the study of adsorption in HSE06+D4 (starting from r2SCAN+rVV10's structures) predicts that the (010) face of monoclinic zinc antimony nitride in Cc has a S adsorption energy (HSE06+D4) of -0.35 eV.
the study of adsorption in HSE06+D4 (starting from r2SCAN's structures) predicts that the (0001) face of rhombohedral lutetium(III) selenide in R-3c has a S adsorption energy (HSE06+D4) of 1.07 eV.